{"formula": "Mn2HfS6", "sg": "P-3m1", "xc": "r2SCAN+rVV10", "elongation of the crystal's equilibrium form": 1, "flatness of the crystal's equilibrium form": 4.3, "relative area of the most exposed facet family in the Wulff construction [%]": 48, "Wulff-shape surface energy Σγ_hkl A_hkl/ΣA_hkl [J m-2]": 0.36, "energy of formation of a 5 nm nanocrystal [eV atom⁻¹]": -1.026, "equilibrium morphology sphericity": 0.67}
{"formula": "YTiO3F", "sg": "C2/m", "xc": "r²SCAN", "elongation of the crystal's equilibrium form": 1.02, "flatness of the crystal's equilibrium form": 1.16, "relative area of the most exposed facet family in the Wulff construction [%]": 34, "Wulff-shape surface energy Σγ_hkl A_hkl/ΣA_hkl [J m-2]": 0.76, "energy of formation of a 5 nm nanocrystal [eV atom⁻¹]": -3.658, "equilibrium morphology sphericity": 0.87}
{"formula": "Ti3Fe", "sg": "Immm", "xc": "r²SCAN", "elongation of the crystal's equilibrium form": 1.01, "flatness of the crystal's equilibrium form": 1.09, "relative area of the most exposed facet family in the Wulff construction [%]": 30, "Wulff-shape surface energy Σγ_hkl A_hkl/ΣA_hkl [J m-2]": 2.11, "energy of formation of a 5 nm nanocrystal [eV atom⁻¹]": 0.169, "equilibrium morphology sphericity": 0.97}
{"formula": "tetragonal strontium titanium trioxide", "sg": "I4/mcm", "xc": "r²SCAN", "elongation of the crystal's equilibrium form": 1.08, "flatness of the crystal's equilibrium form": 1, "relative area of the most exposed facet family in the Wulff construction [%]": 23, "Wulff-shape surface energy Σγ_hkl A_hkl/ΣA_hkl [J m-2]": 1.227, "energy of formation of a 5 nm nanocrystal [eV atom⁻¹]": -3.342, "equilibrium morphology sphericity": 0.98}
{"formula": "Ti3CuGa2", "sg": "Cmmm", "xc": "r²SCAN", "elongation of the crystal's equilibrium form": 1.16, "flatness of the crystal's equilibrium form": 1.06, "Wulff-shape surface energy Σγ_hkl A_hkl/ΣA_hkl [J m-2]": 1.763, "energy of formation of a 5 nm nanocrystal [eV atom⁻¹]": -0.195, "equilibrium morphology sphericity": 0.92}
{"formula": "Lu6Ge4O17", "sg": "P2/c", "xc": "r²SCAN", "elongation of the crystal's equilibrium form": 1.026, "flatness of the crystal's equilibrium form": 1.14, "relative area of the most exposed facet family in the Wulff construction [%]": 27, "Wulff-shape surface energy Σγ_hkl A_hkl/ΣA_hkl [J m-2]": 1.32, "energy of formation of a 5 nm nanocrystal [eV atom⁻¹]": -2.868, "equilibrium morphology sphericity": 0.93}
{"formula": "Tb2FeSi2", "sg": "C2/m", "xc": "r2SCAN+rVV10", "elongation of the crystal's equilibrium form": 1.18, "flatness of the crystal's equilibrium form": 1.164, "relative area of the most exposed facet family in the Wulff construction [%]": 25, "Wulff-shape surface energy Σγ_hkl A_hkl/ΣA_hkl [J m-2]": 1.51, "energy of formation of a 5 nm nanocrystal [eV atom⁻¹]": -0.480, "equilibrium morphology sphericity": 0.92}
{"formula": "Sr2MnSi2O7 melilite", "xc": "r2SCAN+U+rVV10", "elongation of the crystal's equilibrium form": 1, "flatness of the crystal's equilibrium form": 1.28, "relative area of the most exposed facet family in the Wulff construction [%]": 37, "Wulff-shape surface energy Σγ_hkl A_hkl/ΣA_hkl [J m-2]": 1.21, "energy of formation of a 5 nm nanocrystal [eV atom⁻¹]": -2.997, "equilibrium morphology sphericity": 0.95}